Calculated properties

When a 2D form of cobalt ditelluride (+1% biaxial strain in its plane) is calculated with DFT (PBE), the E_vac − E_F is 5.0 eV. When LaIr3Si2 (space group P6/mmm) (-3% biaxial strain in the (0001) plane, other dimensions held) is calculated with rVV10 (remark: doubtful), the DOS within ~0.2 eV of E_F is 0.331 states/eV per atom. When ordered Hf0.5Ti0.5O2 (space group Pmc21) (+0.75% biaxial strain in the (100) plane) is calculated with DFT (PBEsol), the directionally averaged hole effective mass (harmonic mean) is 3.535 m_0, the strain energy per atom is 0.865 meV atom⁻¹ and the average in-plane stress (σ_xx + σ_yy)/2 (tensile > 0) is 1.093 GPa. When Fe3Co3Ni4 (space group P4mm) (-2% uniaxial strain along [001]) is calculated with MEAM (force field), the mean atomic volume is 11 Å³ per atom. When sodium chromite (space group C2/m) is calculated with HSE03, the largest single-site spin moment (m_max) is 2.895 μ_B. When Ga3NO3 (space group R-3m) (-1% uniaxial strain along [11-20]) is calculated with DFT (PBE), the mean atomic volume is 11 Å³ per atom. When YSc4AlN6 (space group P4mm) (+1% biaxial strain in the (001) plane) is calculated with DFT (PBEsol), the unit-cell parameter a is 3.221 Å, the length of lattice vector c is 13.35 Å, the crystal density is 4.555 g/cm^3, the average nearest-neighbor distance is 2.140 Å, the distance from scandium to the closest atom in its first coordination shell is 2.051 Å and the longest Sc bond length in the first coordination shell is 2.278 Å. We ran DFT-LDA on SrPbH4 (space group P-6m2) (remark: doubtful) and found that its DOS within ~0.2 eV of E_F is 0.051 states/eV per atom. We ran revPBE on alpha-calcium fluoride and found that its CBM effective mass is 0.56 m_0. When Mn3CoNi2P3 (space group Amm2) is calculated with LDA (VWN), the magnetic moment per atom is 0.8 μB per atom. When Ti3Hg (space group Pm-3n) (on the lattice of Ti3Ir) is calculated with r2SCAN meta-GGA, the average nearest-neighbor distance is 2.574 Å and the average distance from the Hg site to its 12 nearest neighbors is 2.795 Å. When NiCuAl3 (space group P3m1) is calculated with PET-OMat-S (machine-learned potential), the formation energy per atom is -0.4 eV atom⁻¹. We ran PET-OMAD-S (machine-learned potential) on InGa2PAs2 (space group P3m1) and found that its bulk modulus K is 63 GPa. We ran LDA+SOC on ordered Si0.75Sn0.25 (space group P-4m2) (remark: doubtful: the gap is so narrow that the bands may be crossed or inverted) and found that its calculated minimum direct energy gap is 0.326 eV. When MnFe4Ni11 (space group Cm) is calculated with r2SCAN meta-GGA (remark: doubtful: it includes the strain energy of another functional's geometry), the formation energy per atom is -0.1 eV atom⁻¹. We ran HSE06 hybrid DFT on ordered In0.5Ga0.5Se (space group R3m) and found that its calculated minimum direct energy gap is 1.269 eV. When cadmium thiogallate (space group Fd-3m) is calculated with DFT (PBEsol) (remark: doubtful), the average nearest-neighbor distance is 2.469 Å. We ran TPSS on Cu4InBi (space group P-6m2) (at 8 GPa) and found that its DOS within ~0.2 eV of E_F is 0.308 states/eV per atom. We ran DFT (PBEsol) on CoAgCu6 (space group P4/mmm) (-1% biaxial strain in the (001) plane) (remark: doubtful) and found that its DOS within ~0.2 eV of E_F is 0.607 states/eV per atom and its spin polarization around the Fermi energy is -60.20 %. When WNbSe2Te2 (space group P3m1) (-1.6% biaxial strain in the (0001) plane) is calculated with rev-vdW-DF2, the unit-cell parameter a is 3.439 Å, the length of lattice vector c is 27.17 Å, the crystal density is 8.233 g/cm^3, the average nearest-neighbor distance is 2.652 Å, the distance from selenium to the closest atom in its first coordination shell is 2.558 Å and the longest Se bond length in the first coordination shell is 2.605 Å. When InGaAl2S5O (space group P1) is calculated with HSE06 hybrid DFT, the calculated minimum direct energy gap is 2.590 eV. We ran DFT (PBE) on 2H-cuprous aluminate (space group P63/mmc) and found that its CBM effective mass is 0.68 m_0. We ran LAK on a 2D form of zirconium molybdate (+2% biaxial strain in its plane) and found that its valence band maximum below the vacuum level is 9.1 eV. When V3Al2N (space group P4132) is calculated with TPSS, the calculated E_g is 0.0 eV.